DFT results

optB86b-vdW on r²SCAN geometries gives Al on Ni's site in Ni3Si (Pm-3m) (rich limits set by the pure elements or spontaneous vacancies, ignoring other compounds) (remark: not checked against measurements) a heat of solution of bulk aluminum at the Ni-rich limit of -0.45 eV and a heat of solution of bulk aluminum at the Si-rich limit of -1.05 eV.
optB86b-vdW on r²SCAN geometries gives the point defect Ti(Al) in Ru2Al3 (I4/mmm) (energetically preferred site among the inequivalent ones) (remark: not checked against measurements) a solution energy of Ti relative to bulk Ti and bulk Al of -0.46 eV.
r2SCAN predicts that the point defect Sb(i) in Ta4N3 (I4/mmm) (defect rock salt, vacancies ordered) (remark: not checked against measurements; the ideal crystal is unstable in this method) has a solution energy of Sb relative to bulk Sb of 8.16 eV.
optB86b-vdW on r²SCAN geometries gives the point defect Y(Ta) in ditantalum nitride (Ta2N) (P-31m) (chemical potentials bounded by the elemental phases or spontaneous vacancy formation, competing compounds not considered) (remark: not checked against measurements) a heat of solution of bulk yttrium at the Ta-rich limit of 0.40 eV and a heat of solution of bulk yttrium at the N-rich limit of -1.14 eV.